Calculated properties

InAuTe<sub>2</sub> in No. 60 by r2SCAN+D3(BJ) -> lattice constant a 6.300 Å, lattice constant b 13.03 Å, lattice constant c 6.241 Å
InZr<sub>4</sub>Sc(0 1 0) in No. 65, 21.2 Å film by HSE06 -> density of states within about 0.2 eV of the Fermi level 1.056 states/eV per atom
Sn<sub>2</sub>Mn<sub>2</sub>Ba in No. 139, neutral He interstitial (He<sub>i</sub>), 25-atom cell, from the pure elements by PET-OMat-S (machine-learned potential) -> formation energy 7.41 eV
TiCo2NiSi2 in P21/m, (010) surface, 5.4 Å film by HSE06 -> density of states within about 0.2 eV of the Fermi level 0.379 states/eV per atom